Calculated properties

crystal, space group, system, method, remark, result
InGa2BP4, "P-4m2, no. 115", -, MS1, -, volume 19.1 Å³/atom
La2CrRu3P4, P-4m2, -, HSE06 hybrid DFT, -, magnetic moment 0.34 μB/atom
intermetallic Ir7Al3, "C2/m, no. 12", -2% biaxial strain in the (010) plane, r2SCAN meta-GGA, -, "density of states within about 0.2 eV of the Fermi level 0.419 states/eV per atom; energy relative to the unstrained cell 17.78 meV/atom; mean in-plane stress, positive in tension -10.67 GPa"
intermetallic PuIn3, "P4/mmm, no. 123", +0.8% biaxial strain in the (001) plane, HSE06 hybrid DFT, not the ground state, calculated band gap 0.00 eV
Cr3Rh4, I4/mmm, -, AM05, -, density of states within about 0.2 eV of the Fermi level 0.982 states/eV per atom
cesium sodium manganese hydride (CsNaMnH6), "F-43m, no. 216", -, WC, doubtful, hole mass (harmonic mean over directions) 1.798 m_e
Zn4TeSSe2, "P1, no. 1", -, Stillinger-Weber (force field), -, transverse speed of sound in a polycrystal 2.572 km/s; elastic Debye temperature 298.8 K
C26H12S8, "P-1, no. 2", -, DFT-LDA, doubtful, hole mass (harmonic mean over directions) 1.095 m_e
Al3B3N4As2, "P3m1, no. 156", -1.5% biaxial strain in the (0001) plane, r2SCAN+rVV10, -, volume 11.0 Å³/atom
Ta7Co, Im-3m, -, HSE06 hybrid DFT, -, volume 17.0 Å³/atom
CdGeIn2O5, "P3m1, no. 156", on the lattice of CdGeGa2O5, rev-vdW-DF2, -, electron effective mass 0.20 m_e
titanium nickel silicide (TiNiSi2), "Pmmm, no. 47", on the lattice of TiPtSi2, r2SCAN meta-GGA, -, density of states within about 0.2 eV of the Fermi level 0.519 states/eV per atom; mean Fermi velocity 4.411 10⁵ m/s; largest spin moment on one atom 0.000 μB
Bi3Se3O2, "I4/mmm, no. 139", -, GAM, doubtful: it includes the strain energy of another functional's geometry, formation energy -0.56 eV/atom
barium lead manganese oxide (Ba2PbMnO6), "P-3m1, no. 164", spins parallel, LDA+U, -, largest spin moment on one atom 3.028 μB
Ti4AlSnC2, P-6m2, -, r2SCAN meta-GGA, -, density of states within about 0.2 eV of the Fermi level 0.339 states/eV per atom
Pb4STe3, "R-3m, no. 166", R3m order with 12% unlike pairs, PET-OMat-S (machine-learned potential), -, formation energy -0.43 eV/atom